DFT results

crystal  space group  case  functional  lowest optical-branch frequency at the BZ center (negative for an imaginary mode) [cm-1]
CsNaOsO4  I-4  on the lattice of RbNaOsO4  DFT-HSE06  77.14